Computed values

Ba₂Nb₅O₉(001) [P4/mmm]/gadolinium oxide (110) [Ia-3]; r²SCAN+rVV10 (remark: this method failed a lab check: work of separation); work of separation: 1.45 J/m²
intermetallic V₂ReCo (P4/mmm); r2SCAN meta-GGA; energy of formation: -0.28 eV/atom
MnFeB2 (I41md), (112) surface; r2SCAN meta-GGA; surface energy: 2.23 J/m2
calcium orthogermanate (100) [Pnma]/dicalcium silicate (100) [Pnma] stack; r²SCAN+rVV10 with HSE06 band edges; valence offset (film less substrate): -0.156 eV; conduction offset (film less substrate): -0.633 eV
tantalum cobalt silicide TaCoSi (Pnma), (012) face, spin-unpolarized; DFT (PBEsol); surface energy: 3.14 J/m2
yttrium disilicate (110) [C2/m]/platinum tetrafluoride (100) [Fdd2]; r²SCAN+rVV10; work of separation: 1.25 J/m²; shortest distance across: 2.05 Å; interface dipole: -3.77 eV
niobium phosphide (101) [I4₁md] on a germanium(111) [Fd-3m] substrate, lattice match 3; r²SCAN+rVV10 with HSE06 band edges (remark: this method failed a lab check: a barrier's change between two metals on one substrate); electron barrier: 0.641 eV; hole barrier: 0.0304 eV
GST(0001) [P-3m1]/germanium monosulfide (100) [Pnma]; r²SCAN+rVV10; work of separation: 0.327 J/m²; shortest distance across: 3.65 Å; interface dipole: -0.0250 eV